Computed values

γ-calcium orthosilicate, O-site N (NO), crystallographic site 4c, frac. coords. [0.41, 0.25, 0.25] by r2SCAN with HSE06 band edges -> no. of unpaired electrons for defect charge +1 2, no. of unpaired electrons for defect charge 0 1, no. of unpaired electrons for defect charge -1 0.00
BaGaSnH (space group P3m1), native Ba interstitial (Ba_i) by r2SCAN with HSE06 band edges (remark: further charges may be stable) -> no. of unpaired electrons for defect charge +2 0.00, no. of unpaired electrons for defect charge +1 1